ordered PbS0.2Se0.8 (010) [Immm], 12.4 Å film by DFT (PBE) → surface energy 0.14 J/m2
BaMgGe [P4/nmm], (100) surface, 11.6 Å film by DFT (PBEsol) → surface energy 0.84 J/m2
ordered Zr0.5Ti0.5N (11-20) [P-6m2], 9.1 Å film by PET-MAD-S 1.6 (machine-learned potential) → surface energy 2.57 J/m2
ordered Ta0.5Nb0.5P (010) [Pc], 9.4 Å film by WC (remark: doubtful: it includes the strain energy of another functional's geometry) → surface energy 2.65 J/m2
t-O2Zr (100), 7.2 Å film by SevenNet-0 (machine-learned potential) → surface energy 0.91 J/m2 [lab value: O2Zr (tetragonal, P42/nmc): mean surface energy 0.9 J/m² (powder, nanostructure, surface enthalpy, nanocrystalline, area from XRD crystallite size, oxide melt solution calorimetry)]
Cu (110), 10.1 Å film by PET-MAD-S 1.6 (machine-learned potential) → surface energy 1.86 J/m2 [lab value: Cu (Fm-3m): mean surface energy 1.67 J/m²]
Ta2WSi6 [C222], (001) surface, 13.1 Å film by PET-OMAD-S (machine-learned potential) → surface energy 2.15 J/m2
MnFe2 [P-3m1], (0001) surface, 9.7 Å film by DFT (PBE) (remark: doubtful) → surface energy 2.60 J/m2
SnSi4C3Ge2 [R3m], (11-20) surface, 3.5 Å film by DFT (PBE) → surface energy 0.54 J/m2
ordered Ge0.5Si0.5O2 (100) [Cmmm], 6.1 Å film by DFT (PBEsol) (remark: doubtful: it includes the strain energy of another functional's geometry) → surface energy 1.01 J/m2
Cd2IP3 (001) [C2/c], 11.1 Å film by DFT (PBEsol) → surface energy 0.73 J/m2
L12 Ni3Si (111), 10.0 Å film by DFT (PBE) (remark: doubtful: it includes the strain energy of another functional's geometry) → surface energy 1.88 J/m2
Pb4SnSe5 [I4/mmm], (100) surface, 6.4 Å film by r2SCAN+rVV10 (remark: doubtful: it includes the strain energy of another functional's geometry) → surface energy 0.66 J/m2
PdNiSi [P-62m], (10-10) surface, 21.3 Å film by CHGNet 0.3.0 (machine-learned potential) → surface energy 1.01 J/m2
Hf2O6PbSr (100) [I-42m], 11.4 Å film by DFT (PBEsol) → surface energy 1.28 J/m2
Al5Co2Rh3 (100) [C2/m], 6.0 Å film by DFT (PBE) → surface energy 2.25 J/m2